First-principles data

crystal & space group & case & method & remark & result \\
\hline
monoclinic ordered Mg$_{0.75}$Zn$_{0.25}$Pt & No. 12 & point defect Ca$_{\mathrm{Mg}}$ (next to 8 Pt and 4 Zn), 1 out of 12 & r2SCAN+rVV10+SOC & - & density of states N(E) averaged over approximately E$_{F}$ ± 0.4 eV 0.238 states/eV per atom \\
rhombohedral Ag$_{5}$Cu$_{3}$ & No. 166 & point defect Pd$_{\mathrm{Ag}}$ (site 2 of 3), 1 out of 20 & BEEF-vdW & - & density of states N(E) averaged over approximately E$_{F}$ ± 0.4 eV 0.284 states/eV per atom \\
orthorhombic KSrBr$_{3}$ & No. 63 & (110) surface, 12.6 Å thick & HSE06 hybrid DFT & - & γ$_{surf}$ 0.3 J m⁻² \\
TiNb14Al & P4/mmm & neutral Ti-on-Nb antisite (site 2 of 5), 32-atom cell, from the pure elements & MS1 & doubtful: it includes the strain energy of another functional's geometry & formation energy E$_{f}$ 0.1 eV \\
YSc5Ga6O18 & P3 & - & HSE06 hybrid DFT & - & density 5.076 g cm⁻³; mean nearest-neighbour distance 1.968 Å; cell parameter a 5.778 Å; lattice parameter c 11.54 Å; mean bond length at the Y site for 7-fold coordination 2.294 Å; mean bond length at the Sc site for 7-fold coordination 2.198 Å \\
Ta2MoFe & Fm-3m & (110) surface, 8.8 Å film & r2SCAN+rVV10 & - & density of states N(E) averaged over approximately E$_{F}$ ± 0.2 eV 0.791 states/eV per atom \\
cubic NbPdCu$_{4}$ & No. 216 & - & HSEsol & - & density of states N(E) averaged over approximately E$_{F}$ ± 0.4 eV 0.400 states/eV per atom \\
Cr$_{2}$GaC MAX phase & - & - & WC & - & density of states N(E) averaged over approximately E$_{F}$ ± 0.4 eV 0.913 states/eV per atom \\